Calculated properties

When the band of the antisymmetric C-H stretch of CH3 bonded to N (the higher in wavenumber of 2 such; 2 modes per cell) at the reacting site before the step O-H* + (O)2Hf(C5H5)(NMe2)* → (O)3Hf(C5H5)* + HNMe2 (earlier: HfCp(NMe2)3 binds at O-H and loses NMe2 as HNMe2, then the grafted group loses NMe2 as HNMe2 to another O-H) on a-SiO2 (4.1 OH/nm²) (1.5 nm² supercell) is calculated with r2SCAN+rVV10 (remark: not checked against measurements; one small patch, and a learned potential made the glass), the infrared band strength per cell for out-of-plane polarisation is 1.0 km/mol.